Computed values

Within DFT (r2SCAN), half-Heusler GePtTi in F-43m (+2.4% shear strain between [001] and [110]) is found to have a harmonic average of the effective mass of holes over crystal directions of 0.614 m0, a strain energy per atom of 2.793 meV/atom and a shear stress τ of 2.125 GPa. Within rev-vdW-DF2, HfPdS6Zr in P1 is found to have a harmonic average of the effective mass of holes over crystal directions of 0.706 m0. Within DFT (LDA), F6K2NNa in Fm-3m (remark: doubtful) is found to have a harmonic average of the effective mass of holes over crystal directions of 6.386 m0. Within DFT (r2SCAN), NaMg2AlSeS3 in Cm (+2% biaxial strain in the (010) plane, other dimensions held) (remark: doubtful) is found to have a harmonic average of the effective mass of holes over crystal directions of 2.012 m0. HfTeSe4 in P2/m was studied in DFT (LDA) (remark: doubtful), where its harmonic average of the effective mass of holes over crystal directions equals 0.250 m0. Within PBEsol+U, Au3C6CoN6 in P-31m is found to have a harmonic average of the effective mass of holes over crystal directions of 0.921 m0. In2Al5P6As in R3m was studied in DFT (r2SCAN), where its harmonic average of the effective mass of holes over crystal directions equals 0.427 m0. Within HSE06+D3(BJ), C18H16N4O2 in P-1 (at 4 GPa) (remark: doubtful) is found to have a harmonic average of the effective mass of holes over crystal directions of 2.932 m0. C10H6Se2 in P-1 (at 1.5 GPa) was studied in DFT (LDA), where its harmonic average of the effective mass of holes over crystal directions equals 1.781 m0. SSeSrZn in R3m was studied in LDA+U, where its harmonic average of the effective mass of holes over crystal directions equals 0.359 m0. ordered In0.375Ga0.5Al0.125P in Pm (+6.75% shear strain between [100] and [010]) was studied in DFT-PBEsol, where its harmonic average of the effective mass of holes over crystal directions equals 0.195 m0, its strain energy per atom equals 9.020 meV/atom and its shear stress τ equals 1.941 GPa. Cl5Sb in P2_1/c was studied in DFT (LDA), where its harmonic average of the effective mass of holes over crystal directions equals 2.240 m0. Within r2SCAN+D3(BJ), F4Sn in C2/c (remark: doubtful) is found to have a harmonic average of the effective mass of holes over crystal directions of 2.512 m0. Within DFT (r2SCAN), MgCd2Zn2O5 in P1 (-2% biaxial strain in the (001) plane) (remark: doubtful) is found to have a harmonic average of the effective mass of holes over crystal directions of 0.602 m0. Within DFT (LDA), SSe in P1 (at 6 GPa) is found to have a harmonic average of the effective mass of holes over crystal directions of 0.270 m0. Within TASK, Zn4O3S in I-42m (+1.6% uniaxial strain along [110]) is found to have a harmonic average of the effective mass of holes over crystal directions of 0.642 m0. Within HSE06+D3, C34H44 in P-1 (remark: doubtful) is found to have a harmonic average of the effective mass of holes over crystal directions of 6.714 m0. Within DFT-PBEsol, Cs2FH4In in P4/mmm is found to have a harmonic average of the effective mass of holes over crystal directions of 0.683 m0, a shear modulus (VRH average) of 10.12 GPa, a Young's modulus (Voigt–Reuss–Hill average) of 25.48 GPa, a C11 of 30.35 GPa and a C12 of 1.72 GPa. BiInSe2 in R3m (+1.5% uniaxial strain along [1-100], other dimensions held) was studied in rSCAN, where its harmonic average of the effective mass of holes over crystal directions equals 0.264 m0. Tl4CdHgSi2Te8 in P-42m was studied in DFT (r2SCAN), where its harmonic average of the effective mass of holes over crystal directions equals 0.605 m0 and its median photon energy of the optical transitions equals 3.688 eV. BaCs2Te2 in Ibam was studied in DFT (r2SCAN), where its harmonic average of the effective mass of holes over crystal directions equals 1.135 m0. N2PbZr in I-42d was studied in DFT (r2SCAN), where its harmonic average of the effective mass of holes over crystal directions equals 0.689 m0. Within rVV10, n-decane (C10H22) (at 1 GPa) (remark: doubtful) is found to have a harmonic average of the effective mass of holes over crystal directions of 2.192 m0. Mg2PbSeTe2 in P3m1 was studied in DFT (r2SCAN), where its harmonic average of the effective mass of holes over crystal directions equals 0.636 m0.